We ran PBEsol on a thin film exposing the (100) face of InSeTl (about 11 Å thick (on the ordered crystal's own axes), with K for the outermost Tl) and found that its average nearest-neighbour interatomic distance is 2.933 Å, its thickness between the outermost atoms is 8.874 Å and its distance from a substituted site to the nearest host atom in the film is 3.112 Å. We ran r2SCAN on a neutral O_i center in cadmium oxide [P63mc] (32-atom cell, O-rich) and found that its energy of formation is 1.45 eV. We ran MACE-MPA-0 (machine-learned potential) on an As_Sn center (site 1 of 3) in Ag3Ba2MgSn4 [C222] (1 in 12) and found that its energy of substitution is 0.03 eV. We ran AM05 on the (100) facet of Cu2V [I4/mmm] (8.8 Å film) and found that its electronic density of states near the Fermi level (within about 0.2 eV) is 0.823 states/eV per atom, its spin polarisation near the Fermi level is -8.15 % and its largest atomic spin magnetic moment is 1.584 Bohr magnetons. We ran SevenNet-l3i5 (machine-learned potential) on Li2SiZn [F-43m] (remark: without LO-TO splitting) and found that its highest optical phonon frequency at Γ is 368 cm-1. When the (001) surface of LiO2 [Pa-3] (12.0 Å film) is calculated with r2SCAN, the calculated Eg is 0.00 eV. When an Ir_Co center in CoGe2RuSr [I-4m2] (1 in 5) is calculated with GAM, the electronic density of states near the Fermi level (within about 0.4 eV) is 0.529 states/eV per atom. When zirconium ruthenium phosphide [P31m] is calculated with r2SCAN (remark: doubtful: the average over energy may be far from the value at the Fermi level itself, and can even change the other way), the electronic density of states near the Fermi level (within about 0.4 eV) is 0.481 states/eV per atom. We ran PET-MAD-S 1.6+D3(BJ) (machine-learned potential) on a sheet of MgSnAt4 [C2/m] (1 layer) and found that its formation energy is -0.72 eV atom⁻¹. We ran OFR2 on Al3Fe6HfZr2 [Immm] (remark: doubtful: it includes the strain energy of another functional's geometry) and found that its formation energy is -0.32 eV atom⁻¹. We ran PBEsol on a neutral Ir_i center in Ga3Ir2Sc3 [P31m] (24-atom cell, from the pure elements) and found that its energy of formation is -1.66 eV. When a thin film exposing the (100) face of BCPdY (about 9 Å thick (on the ordered crystal's own axes), with Pt for the outermost Pd) is calculated with HSE06, the work function Φ is 3.71 eV.